First-principles data

Compound, Symmetry, System, Theory, Remark, Result
CdSnPSb, "I2_12_12_1, no. 24", -, r²SCAN, -, compression modulus 51 GPa
CsRbBi2S4, "C2, no. 5", -, r²SCAN, without LO-TO splitting, highest optical phonon frequency at Γ 305 cm⁻¹
ordered Sc0.5Al0.5N, "R3m, no. 160", -, r²SCAN, -, "lowest zone-centre optic mode frequency (negative when imaginary) 173.2 cm⁻¹; κ_l,avg (300 K) 78.41 W m⁻¹ K⁻¹; lattice thermal conductivity perpendicular to the c axis at 300 K 92.04 W m⁻¹ K⁻¹; c-axis κ_lat at 300 K 51.15 W m⁻¹ K⁻¹; directionally averaged lattice thermal conductivity at 300 K without isotope scattering 78.47 W m⁻¹ K⁻¹"
Li4Cl3Br, Pm-3m, +2.4% biaxial strain in the (001) plane, GGA-PBEsol, -, volume 17.8 Å³ per atom
Sn3Ge4C, "P3m1, no. 156", uniaxial strain ε = +1% along [0001], PET-OMAD-S (machine-learned potential), without LO-TO splitting, highest optical phonon frequency at Γ 566 cm⁻¹
GaHI, "Immm, no. 71", -, r²SCAN, -, lowest zone-centre optic mode frequency (negative when imaginary) 33.71 cm⁻¹; average electronic part of the relative permittivity 4.930; direction-averaged n(0) 2.220
AgCN, P6mm, -, r²SCAN, -, average electron effective mass 0.35 mₑ
CaMg2AsSb, "P3m1, no. 156", -, r2SCANh, -, theoretical E_gap 1.79 eV
barium aluminum tantalate, "Fm-3m, no. 225", -, r²SCAN, -, average electron effective mass 0.92 mₑ
SrPb3Se4, "Cmmm, no. 65", -, DD-RSH-CAM+SOC, -, theoretical E_gap 0.43 eV
Al4As3Bi, "P-43m, no. 215", -, GGA-PBEsol, -, volume 24.9 Å³ per atom
ZnTl2SiP4, I-42m, -, HSE06, -, lowest zone-centre optic mode frequency (negative when imaginary) 57.57 cm⁻¹